{"compound": "Rb2SiH6", "space_group": "Fm-3m, cubic", "method": "r²SCAN", "density [g/cm³]": 2.55, "energy above competing phases [meV/atom]": -53, "cohesive energy [eV/atom]": 2.50}
{"compound": "BiTaO4", "space_group": "C2/c, monoclinic", "method": "r²SCAN+rVV10", "density [g/cm³]": 9.64, "cohesive energy [eV/atom]": 6.16, "measured": "BiTaO4 (phase not stated): density = 9.149 g/cm³ (from XRD lattice parameters)"}
{"compound": "tetragonal PbTeO3", "method": "r²SCAN", "density [g/cm³]": 7.36, "cohesive energy [eV/atom]": 3.94, "measured": "PbTeO3 (tetragonal): density = 7.531 g/cm³ (calculated from X-ray cell)"}
{"compound": "Re3IrSi4", "space_group": "R3, rhombohedral", "method": "r²SCAN", "density [g/cm³]": 13.22, "energy above competing phases [meV/atom]": 68, "cohesive energy [eV/atom]": 6.43, "states at Fermi level [per eV per atom]": 0.43}
{"compound": "Ag2InAlTe4", "space_group": "I-4, tetragonal", "method": "r²SCAN+rVV10", "density [g/cm³]": 5.66, "energy above competing phases [meV/atom]": 0, "cohesive energy [eV/atom]": 3.20}
{"compound": "Na2InSn", "space_group": "Pmmm, orthorhombic", "method": "PBEsol", "density [g/cm³]": 4.57, "states at Fermi level [per eV per atom]": 0.41}
{"compound": "Li3Be2I7", "space_group": "C2/m", "method": "r²SCAN+rVV10", "density [g/cm³]": 4.10, "cohesive energy [eV/atom]": 2.86}
{"compound": "RbAlO2", "space_group": "Fd-3m, cubic", "method": "r²SCAN", "density [g/cm³]": 3.71}